{"compound": "Li3NdSe3", "space_group": "R-3", "method": "r2SCAN meta-GGA", "remark": "4f moments left out", "total magnetic moment per atom [Bohr magnetons per atom]": 0.00}
{"compound": "In4Ce3Ge", "space_group": "I4/mcm", "method": "r²SCAN+rVV10", "remark": "the magnetic order is undecided", "total magnetic moment per atom [Bohr magnetons per atom]": 0.12}
{"compound": "In3Se4", "space_group": "R-3m", "method": "rev-vdW-DF2", "total magnetic moment per atom [Bohr magnetons per atom]": 0.00}
{"compound": "Bi2Ca2Sr2O", "space_group": "I4/mmm", "method": "HSE06 hybrid DFT", "total magnetic moment per atom [Bohr magnetons per atom]": 0.00}
{"compound": "Sc4Sb3Se", "space_group": "R-3m", "method": "r2SCAN meta-GGA", "total magnetic moment per atom [Bohr magnetons per atom]": 0.00}
{"compound": "Ba24Si7O36(PO4)", "space_group": "I-4m2", "method": "r²SCAN0", "total magnetic moment per atom [Bohr magnetons per atom]": 0.00}
{"compound": "Ac4AsTe3", "space_group": "Cmmm", "method": "r²SCAN+rVV10", "total magnetic moment per atom [Bohr magnetons per atom]": 0.00}
{"compound": "Ni5SiP", "space_group": "P6_3cm", "method": "r2SCAN meta-GGA", "total magnetic moment per atom [Bohr magnetons per atom]": 0.00}
{"compound": "V7RuSr16O32", "space_group": "C2/m", "method": "r²SCAN+U", "total magnetic moment per atom [Bohr magnetons per atom]": 0.00}
{"compound": "Pb3In3Tb2", "space_group": "Pmmm", "method": "r²SCAN+rVV10", "remark": "4f moments left out", "total magnetic moment per atom [Bohr magnetons per atom]": 0.00}
{"compound": "MgTiPt2", "space_group": "Fm-3m", "method": "r2SCAN meta-GGA", "total magnetic moment per atom [Bohr magnetons per atom]": 0.00}
{"compound": "Rh7Ta", "space_group": "P4/mmm", "method": "r2SCAN meta-GGA", "remark": "the magnetic order is undecided", "total magnetic moment per atom [Bohr magnetons per atom]": 0.12}